vdW-DF3-opt2 gives CsAs₄O₆I (P6/mmm, hexagonal) a volume of 19.8 Å³ per atom.
VASP (PBEsol) predicts that WS2, doped with 10^20.7 cm⁻³ Ta, grown at 1100 °C with anion share 0.7 has a log10 of the holes per cm³ of 20.70, a log10 of the solubility per cm³ of 20.97 and a supersaturation of -0.230 eV.
PySCF (B3LYP, small basis) gives SiMe(NMe2)3, 140 °C a saddle energy on oxide of 0.74 eV, a reaction energy on oxide of -0.75 eV and a log10 of the selectivity for oxide of 12.4.
DFT-PBEsol predicts that Si(111) terminated with 2/3 F and 1/3 H under +1% strain (remark: counted from the hydrogen-terminated face) has an added surface stress of -0.186 N/m.
r2SCAN+rVV10, averaged at 300 K gives CdTh(AsO4)2 (I-4m2) a mean hole mass of 3.40 mₑ.
DFT-r2SCAN predicts that Tb3NS3 (Pnma) has a density of 6.56 g/cm³ and an energy above competing phases of 3 meV/atom.
r2SCAN+rVV10 gives La₄InTe₃ (Pm3̄m, cubic) a formation energy of -1.56 eV per atom.
band alignment (HSE06, as a correction to r2SCAN+rVV10) predicts that the (001) surface plane of stannite Cu₂ZnSiTe₄ (I4̄2m, tetragonal) (against: TiO2) has a barrier for electrons from rutile TiO2 by HSE06 of 1.19 eV, a barrier for holes from rutile TiO2 by HSE06 of -3.54 eV and a limiting barrier from rutile TiO2 by HSE06 of -3.54 eV.